Computed values

monoclinic Nb1 O6 Ta2 W1 (Cm) | revTPSS (remark: doubtful: it includes the strain energy of another functional's geometry) | energy of mixing from TaNbO3 and TaWO3 in the Cm structure: 0.188 meV/atom